Within ωB97X-D3(BJ), gaseous TiCpBr (name: bromo(cyclopentadienyl)titanium) is found to have a shortest Ti-C distance (center to ligand) of 2.316 Å, a longest Ti-C distance (center to ligand) of 2.376 Å, a Ti-Br distance of 2.424 Å and a Br-Ti-Cp angle of 179 degrees.
gaseous TiCp(OMe)2⁺ (singlet, cation of: (cyclopentadienyl)dimethoxotitanium) was studied in ωB97X-D3(BJ), where its shortest Ti-C distance (center to ligand) equals 2.299 Å, its longest Ti-C distance (center to ligand) equals 2.324 Å, its Ti-O distance (center to ligand) equals 1.738 Å, its smallest Cp-Ti-O angle equals 122 degrees, its largest Cp-Ti-O angle equals 125 degrees and its O-Ti-O angle equals 113 degrees.
Within PBE0-D3(BJ), gaseous TiCpI3 is found to have a shortest Ti-C distance (centre to ligand) of 2.331 Å, a longest Ti-C distance (centre to ligand) of 2.346 Å, a Ti-I distance (centre to ligand) of 2.591 Å, an intrinsic atomic orbital charge on the central Ti of 0.96 e and a Bader charge on the central Ti of 1.74 e.
gaseous Ti(allyl)Cl3⁻ (doublet, anion of: (allyl)trichlorotitanium) was studied in ωB97X-D3(BJ), where its shortest Ti-C distance (center to ligand) equals 2.292 Å, its longest Ti-C distance (center to ligand) equals 2.302 Å, its shortest Ti-Cl distance (center to ligand) equals 2.317 Å, its longest Ti-Cl distance (center to ligand) equals 2.334 Å, its smallest Cl-Ti-Cl angle equals 104 degrees and its largest Cl-Ti-Cl angle equals 108 degrees.
Within ωB97X-D3(BJ), gaseous TiCp2Me2⁺ (doublet, cation of: bis(cyclopentadienyl)dimethyltitanium) is found to have a shortest Ti-C distance (center to ligand) of 2.121 Å, a longest Ti-C distance (center to ligand) of 2.624 Å, a C-Ti-C angle of 79 degrees, a smallest C-Ti-Cp angle of 105 degrees, a largest C-Ti-Cp angle of 108 degrees and a Cp-Ti-Cp angle of 136 degrees.
Within ωB97X-D3(BJ), gaseous TiCpCl⁺ (doublet, cation of: chloro(cyclopentadienyl)titanium) is found to have a shortest Ti-C distance (center to ligand) of 2.257 Å, a longest Ti-C distance (center to ligand) of 2.323 Å, a Ti-Cl distance of 2.180 Å and a Cl-Ti-Cp angle of 177 degrees.